Computed values

pristine (0001) facet of Co, ordered monolayer of the carboxylic acid C12H24O3 (R-COOH → RCOO* + ½ H2, R = 11-hydroxyundecyl), 5.44 molecules per nm², 2 per cell by rev-vdW-DF2 (remark: not checked against measurements; uncertain by about 0.2 μB) => ΔM<sub>spin</sub> of the FM slab upon adsorption 0.0 μB per molecule
bare Ni(111), ordered monolayer of the carboxylic acid C12H24O2 (R-COOH → RCOO* + ½ H2, R = undecyl), 5.5 molecules per nm², 2 per cell by optB88-vdW on rev-vdW-DF2 geometries (remark: not checked against measurements; uncertain by about 0.2 μB) => ΔM<sub>spin</sub> of the FM slab upon adsorption 0.1 μB per molecule